Calculated properties

According to DD-r2SCANH with spin-orbit coupling, AgZn2InTe4 [I-4, tetragonal] has an excess of the smallest direct bandgap over the fundamental bandgap at the DD-r2SCANH level of 0.00 eV.

At the DD-r2SCANH with spin-orbit coupling level, beta-barium tetraborate shows an excess of the smallest direct bandgap over the fundamental bandgap at the DD-r2SCANH level of 0.15 eV.

According to DD-r2SCANH with spin-orbit coupling, NaScSnO4 [Pmc21, orthorhombic] has an excess of the smallest direct bandgap over the fundamental bandgap at the DD-r2SCANH level of 0.12 eV.

According to DD-r2SCANH with spin-orbit coupling, ordered Ga0.75Al0.25N [Pm, monoclinic] has an excess of the smallest direct bandgap over the fundamental bandgap at the DD-r2SCANH level of 0.00 eV.

At the DD-r2SCANH with spin-orbit coupling level, M'-YTaO4 [P2/c] shows an excess of the smallest direct bandgap over the fundamental bandgap at the DD-r2SCANH level of 0.42 eV.

According to DD-r2SCANH with spin-orbit coupling, ZnBe3Te4 [I-42m, tetragonal] has an excess of the smallest direct bandgap over the fundamental bandgap at the DD-r2SCANH level of 0.00 eV.

According to DD-r2SCANH with spin-orbit coupling, AgNb3O8 [Ibam, orthorhombic] has an excess of the smallest direct bandgap over the fundamental bandgap at the DD-r2SCANH level of 0.00 eV.

According to DD-r2SCANH with spin-orbit coupling, Ga2SiTe [I-42d] has an excess of the smallest direct bandgap over the fundamental bandgap at the DD-r2SCANH level of 0.14 eV.